compound, symmetry, system, theory, result
Y2Te2Se, -, "atomically thin sheet, two layers, turned 180°, Te over Y", r²SCAN+D3(BJ)-ATM, binding energy per unit area between the two layers 0.226 J/m²
niobium arsenide (NbAs), I4_1md, -, r²SCAN, formation enthalpy -0.78 eV per atom
Ta2LiKO6, R3, -, GGA-PBEsol, max. Γ phonon freq. (computed cell) 934.5 1/cm
SnZrSe2S2, Pm, 3 + 3 superlattice, PBE+D3(BJ), crystallographic density Dx 5.018 g/cm3; ⟨dNN⟩ 2.612 angstrom; unit-cell edge length a 6.569 angstrom; unit-cell parameter b 3.689 angstrom; lattice parameter c 17.70 angstrom; angle β between the conventional lattice vectors a and c 91.55 degrees
NiCoLaGe2, P4/nmm, 1 + 1 superlattice, vdW-DF-C09, DOS within ~0.4 eV of EF 0.841 states/eV per atom; spin polarization ratio near the Fermi energy 3.38 %; highest spin magnetic moment among all atomic sites 0.471 μ_B
NbTaSrLi2O7, I4mm, 1 + 1 superlattice, revPBE, conduction-band effective mass 0.43 m_e
GaAgSeS, I2_12_12_1, 1 + 1 superlattice, GGA-PBEsol, average volume per atom 22.7 Å3/atom
Cu2NiCo, P3m1, -, GGA-PBE, DOS within ~0.4 eV of EF 0.896 states/eV per atom; spin polarization ratio near the Fermi energy -58.80 %; highest spin magnetic moment among all atomic sites 1.663 μ_B